Calculated properties

KLiZrCl6 [P-31c] / r2SCAN+rVV10 / mean Bader charge (K) 0.88 e / mean Bader charge (Li) 0.91 e / mean Bader charge (Zr) 2.47 e / mean Bader charge (Cl) -0.71 e
Ti5NbGa3 [P63/mcm] / DFT-r2SCAN / field gradient Vzz (Nb) 2.51 ×10²¹ V/m² / field gradient's asymmetry (Nb) 0.00 / quadrupole coupling size (Nb) 19.4 MHz / highest NQR line (Nb) 3.24 MHz / field gradient Vzz (Ga) 2.24 ×10²¹ V/m² / field gradient's asymmetry (Ga) 0.26
USnCl6 [P-31c] / r2SCAN+U / sizes of spin moments (with spin-orbit coupling, U) 1.78 μB / net spin moment (with spin-orbit coupling) 1.90 μB per formula unit
SrPt2In3 [Cmcm] / DFT-r2SCAN / interband ε2 (3 eV) 11 / interband ε2 (5 eV) 6.0
Cu3CoCl2F6 [C2/m] / r2SCAN+U / net moment 0.00 μB/atom
YRhAgAu [Pmmm] / DFT-r2SCAN / nearest neighbours (Ag–Au) 2.86 Å / nearest neighbours (Y–Rh) 2.86 Å
BaCa2ZnSe4 [Cmcm] / r2SCAN+rVV10 / bulk modulus 48 GPa
RuBrCl6 [C2/c] / r2SCAN+rVV10 / mean spins with what they induce (Ru) 3 μB
K2CoCl4 [P21/m] / r2SCAN+U+rVV10 / energy of formation -1.74 eV/atom
La3CI5 [P-1] / r2SCAN+rVV10 / electrons per atom (filled shells, La 5d) 2.0 / electrons per atom (filled shells, La 4f) 0.2 / band centre from the valence band top (filled shells, La 4f) -3.11 eV / electrons per atom (filled shells, C 2p) 3.0 / electrons per atom (filled shells, I 5p) 5.2 / band centre from the valence band top (filled shells, I 5p) -4.15 eV
Bi3AuO6 [Cmc21] / DFT-r2SCAN / energy above hull 54 meV/atom / cohesive energy 3.72 eV/atom / density 9.40 g/cm³ / formation energy with spin-orbit coupling -0.862 eV/atom
CoRu2Al3 [P4/mmm] / DFT-r2SCAN / largest spin moment within a sphere 0.72 μB
MgMnTe2 [R3m] / r2SCAN+rVV10 / sizes of spin moments (with spin-orbit coupling, Mn) 4.38 μB
La6AgTe5 [C2/m] / r2SCAN+rVV10 / computed band gap with spin-orbit coupling 0.00 eV
ZnSnP4O12 [C2/c] / r2SCAN shifted to the HSE06 gap / refractive index at long wavelengths 1.69 / electronic permittivity 2.87 / refractive index at 589 nm 1.72 / birefringence at long wavelengths 0.047 / birefringence at 589 nm 0.052 / Abbe number 39
Ba2PtGa [P21/m] / DFT-r2SCAN / mean Bader charge (Ba) 1.12 e / mean Bader charge (Pt) -1.62 e / mean Bader charge (Ga) -0.62 e